Computed values

Calculations on orthorhombic LuPdGa (space group Pnma) with DFT-r2SCAN yield a shear modulus of 32 GPa and a Young's modulus of 87 GPa.